Computed values

orthorhombic Na$_{2}$AgBi (Cmcm, No. 63) by AM05 => calculated smallest valence-to-conduction band gap at the same k-point 0.559 eV